compound	space group	system	method	remark	result
rhombohedral lanthanum aluminate	R-3c, No. 167	Hf(Al), charge +1, atom: Al with 6 O at 1.90 to 1.91 Å, 5.4 Å from the defect	r²SCAN	-	Bader charge of Al (ground state) 2.52 e; change in the Bader charge of Al (from the perfect crystal) 0.00 e
AlN(0001), with three F for every four top Al atoms	-	surface Al atom (bonded to 3 N, and to Cl of the adsorbate; 1.8 Å below the adsorbate-free surface's top heavy atom) beside intact adsorbed AlMe2Cl, coverage 1.00 per nm²	r2SCAN on r2SCAN+rVV10 geometries	the slab has an unscreened polarization field; at best metastable, as a reacted form is lower; a bond of the surface opens	Bader charge of Al (ground state) 2.40 e; Bader charge of Al (with the core hole, counting its charge) 2.64 e